r2SCAN predicts that Sc$_2$Ti$_2$O$_7$ (scandium titanium oxide) (C2/m, no. 12) has a mean Bader basin volume (Sc) of 8.8 Å³, a mean Bader basin volume (Ti) of 7.6 Å³ and a mean Bader basin volume (O) of 15.9 Å³.
r2SCAN predicts that SrRhGa (Pnma) has a volume of 21.2 Å³ per atom.
r2SCAN gives ordered Ba$_{0.25}$Sr$_{0.25}$Ca$_{0.5}$ (Cmcm, no. 63) (remark: metallic, and in good metals electrons carry most of the heat) a bulk over shear modulus of 1.64, a longitudinal sound speed of 3.12 km/s, a transverse sound speed of 1.81 km/s, a mean sound speed of 2.01 km/s, a Debye temperature of 160 K and a minimum lattice thermal conductivity of 0.27 W/(m K).
r2SCAN gives LiTaS$_3$ (lithium tantalum sulfide) (C2/m, no. 12) a hole mass (along b) of 0.69 m_e, a hole mass (at 9° from a) of 0.75 m_e and a hole mass (at 9° from the normal to the ab plane) of 0.94 m_e.
r2SCAN+U gives CaNiSc$_4$O$_8$ (calcium nickel scandium oxide) (R3m, no. 160) a mean Bader charge (Ca) of 1.56 e, a mean Bader charge (Ni) of 1.30 e, a mean Bader charge (Sc) of 2.08 e and a mean Bader charge (O) of -1.40 e.
r2SCAN predicts that B$_3$F$_{12}$Nd (P6$_3$/m, no. 176) (remark: 4f levels left out) has an energy above hull of 0.0 meV/atom and a density of 3.30 g/cm³.
r2SCAN predicts that the Ni-Ga compound Ni$_7$Ga (P$\bar{6}$m2, no. 187) has a nearest neighbours (Ni–Ni) of 2.43 Å and a nearest neighbours (Ni–Ga) of 2.48 Å.
r2SCAN+rVV10 gives Sr$_2$GaBr (strontium gallium bromide) (P2$_1$/m, no. 11) a quadrupole coupling size (Br) of 11.5 MHz and a highest NQR line (Br) of 5.90 MHz.
r2SCAN+U predicts that B$_4$CuO$_{10}$Tm$_2$ (P2$_1$/c, no. 14) has a mean Bader charge (Tm) of 2.26 e, a mean Bader charge (Cu) of 1.23 e, a mean Bader charge (B) of 2.43 e and a mean Bader charge (O) of -1.55 e.
r2SCAN predicts that the Sr-Mg-Au-Al compound Sr$_2$MgAu$_3$Al$_4$ (P$\bar{4}$m2, no. 115) has an interband ε2 (3 eV) of 8.7 and an interband ε2 (5 eV) of 4.9.
r2SCAN+rVV10 gives La$_8$S$_{11}$ (lanthanum sulfide) (Cmcm, no. 63) an electrons per atom (filled shells, La 5d) of 1.8, an electrons per atom (filled shells, La 4f) of 0.2, a band centre from the Fermi level (filled shells, La 4f) of -3.42 eV, an electrons per atom (filled shells, S 3p) of 4.6 and a band centre from the Fermi level (filled shells, S 3p) of -4.02 eV.
r2SCAN+rVV10 gives the Sr-Bi compound Sr$_4$Bi$_3$ (I$\bar{4}$3d, no. 220) a unscreened plasma energy of free electrons of 1.69 eV, a lowest plasmon of 11.74 eV, a sunlight absorbed by an opaque piece of 68 %, a daylight through a 10 nm film of 51 % and a mean interband ε2 from 800 to 2500 nm of 8.5.
r2SCAN+rVV10 gives KHC$_2$O$_4$ (P2$_1$/c, no. 14) a volume of 12.0 Å³ per atom.
r2SCAN gives AsCTaTi (P$\bar{3}$m1, no. 164) a volume of 13.7 Å³ per atom.
HSE06 gives (CH$_3$NH$_3$)$_2$NaRuCl$_6$ (C2/m, no. 12) a calculated least direct gap of 2.16 eV.
r2SCAN predicts that F$_6$HHgK (P$\bar{1}$, no. 2) has a volume of 14.3 Å³ per atom.